Task: estimate the rev-vdW-DF2//r2SCAN+rVV10 result for the reaction N-H* + N-SiH3* → (N)2SiH2* + H2 (later ligand exchange; following N-H* + SiH3(NiPr2) → N-SiH3* + HNiPr2; the grafted Si is bonded to one NH of the surface) on β-Si₃N₄(0001) with 6.0 surface NH₂ and 6.0 surface NH species per square nanometre (in-plane supercell area 1.50 nm²) (remark: r2SCAN+rVV10 missed its lab check on barriers).
Answer: barrier height 2.12 eV and reverse barrier from the adsorbed products 2.11 eV

Q: What does ωB97M-V//r2SCAN+rVV10 give for the reaction SiH2CH3* + H* → SiH2* + CH4(g) (elimination from an adsorbed fragment; the group's CH3 leaves with the other site's H) at the two atoms of one dimer (Si-SiH2CH3 and Si-H) on otherwise H-terminated Si(001)-(2×1) (in-plane supercell area 2.36 nm²) (remark: not checked against measurements; may be too high, as the path was followed without spin)?
A: The barrier height is 3.06 eV.

Q: What does ωB97M-V//r2SCAN+rVV10 give for the reaction HBpin → B(pin)* + H* (HBpin = pinacolborane) on amorphous Al₂O₃ with 7.2 OH/nm² (in-plane cell area 1.11 nm²) (remark: r2SCAN+rVV10 missed its lab check on barriers; includes a surface proton's move; one patch of a glass that a learned potential made; the slab has a lower form)?
A: The activation energy from the adsorbed state is 0.84 eV.

Task: estimate the rev-vdW-DF2//r2SCAN+rVV10 result for the ligand transfer O* + MoF6 → O-MoF5* + F*, which hands F to a top Ga atom (originally bonded to 3 O) on clean (010) facet of β-Ga₂O₃ (1.37 nm² slab cell) (remark: not checked against measurements; a surface atom is also pulled from its site; the surface is metastable, as it has a lower form).
Answer: activation barrier relative to the adsorbed state 0.58 eV

Task: estimate the RPBE//r2SCAN+rVV10 result for the reaction O-H* + O-Hf(OH)3* → (O)2Hf(OH)2* + H2O (condensation; following O-H* + HfCl4 → O-HfCl3* + HCl and then O-HfCl3* + H2O → O-HfCl2(OH)* + HCl and then O-HfCl2(OH)* + H2O → O-HfCl(OH)2* + HCl and then O-HfCl(OH)2* + H2O → O-Hf(OH)3* + HCl; the grafted Hf is bonded to one O and one OH of the surface) on amorphous SiO₂ with 4.1 OH/nm² (in-plane supercell area 1.45 nm²) (remark: not checked against measurements; may be largely strain; one patch of a glass that a learned potential made).
Answer: barrier height 0.76 eV, reverse barrier from the adsorbed products 0.41 eV and overall energy barrier including desorption (largest rise from any state to a later one) 0.76 eV

Task: estimate the r2SCAN+rVV10 result for the reaction Si-H* + Hf(NEtMe)4 → Si-Hf(NEtMe)3* + HNEtMe (ligand exchange on a hydrogen-ended surface) on Si0.5Ge0.5(100)-(2×1), with one H on each dimer atom (1.22 nm² cell) (remark: not checked against measurements; a lower path may exist; one random arrangement of the alloy).
Answer: activation barrier relative to the adsorbed state 0.59 eV, transition state energy with respect to the isolated reactants -0.27 eV, reverse barrier from the adsorbed products 0.32 eV and overall energy barrier including desorption (largest rise from any state to a later one) 0.70 eV

Q: What does RPBE//r2SCAN+rVV10 give for the reaction Ge2H6(g) → GeH3* + GeH3* (dissociative adsorption) at the two atoms of one dimer (bare Si and bare Si) on otherwise H-covered Si(001)-2×1, with one C atom in the nearest like top site that isn't bonded to the site (2.36 nm² cell) (remark: r2SCAN+rVV10 missed its lab check on barriers; a lower path may exist)?
A: The activation barrier relative to the adsorbed state is 0.48 eV, the transition state energy with respect to the isolated reactants is 0.54 eV and the overall kinetic barrier (largest cumulative energy climb between any state and a later one) is 0.54 eV.

Q: What does r2SCAN+rVV10 give for the etch step O2(g) → 2 O (each on 3 W) (O2 breaking its O-O bond) on bare W(110) surface (1.13 nm² slab cell) (remark: not checked against measurements; no saddle was found; the barrier from the intact adsorbed state is unknown)?
A: The reaction barrier with respect to the path's starting point is 0.00 eV.

Task: estimate the optB88-vdW//r2SCAN+rVV10 result for the reaction [C6H17N2Si]* + MoO2(acac)2 → acac* + [C6H17N2Si]MoO2(acac)* (MoO2(acac)2 = bis(acetylacetonato)dioxomolybdenum) at a full inhibitor layer of bis(dimethylamino)dimethylsilane (bound by SiMe2(NMe2)2 → SiC6H17N2* + ½ H2; 2.0 per nm²) on bare Mo(110) (1.54 nm² cell) (remark: not checked against measurements; from a constrained structure, not a true saddle; the adsorbed precursor is ionized, so this holds only at about one per cell).
Answer: activation energy from the adsorbed state 3.98 eV

Task: estimate the RPBE//r2SCAN+rVV10 result for the reaction SiH4(g) → SiH3* + H* (dissociative adsorption; SiH3 goes to the Sn atom and H to the Ge atom) at neighbouring atoms of two dimers in one row (bare Ge and bare Sn) on clean Ge(001)-2×1 (2.56 nm² cell) (remark: r2SCAN+rVV10 missed its lab check on barriers).
Answer: activation barrier relative to the adsorbed state 0.60 eV, transition state energy with respect to the isolated reactants 0.84 eV, activation energy of the reverse reaction 1.17 eV and overall kinetic barrier (largest cumulative energy climb between any state and a later one) 0.84 eV

Task: estimate the optB88-vdW//r2SCAN+rVV10 result for the reaction O-H* + MoCl5 → O-MoCl4* + HCl at a full inhibitor layer of 3-hexyne (bound by hexyne + H* → C6H11*; 2.5 per nm²) on amorphous HfO₂ with 6.7 OH/nm² (in-plane cell area 1.19 nm²) (remark: not checked against measurements; an unconfirmed saddle; one patch of a glass that a learned potential made; the adsorbed precursor is ionized, so this holds only at about one per cell).
Answer: activation energy from the adsorbed state 0.96 eV

Q: What does HSE06-D3(BJ)//r2SCAN+rVV10 give for the ligand transfer F* + TiCl4 → Cl* + TiFCl3, which hands Cl to a top Ti atom (originally bonded to 4 O and 2 F) on fluorinated anatase TiO2(101), with 10.3 F per nm² (1.16 nm² cell) (remark: r2SCAN+rVV10 missed its lab check on barriers; a lower path may exist)?
A: The activation barrier relative to the adsorbed state is 0.82 eV, the TS energy relative to separated reactants is 0.27 eV, the reverse barrier from the adsorbed products is 0.84 eV and the overall barrier including desorption (largest rise from any state to a later one) is 0.82 eV.